Sr16LuRh7Ta8O48 [I4/m]
functional: r2SCANh
theoretical band gap with SOC: 2.58 eV
calculated density: 7.44 g/cm^3
signed distance to the hull of all other phases (positive above): 6 meV/atom

MoNi8 [I4/mmm, tetragonal]
functional: r2SCAN meta-GGA
shear modulus G: 98 GPa
elastic modulus (E): 258 GPa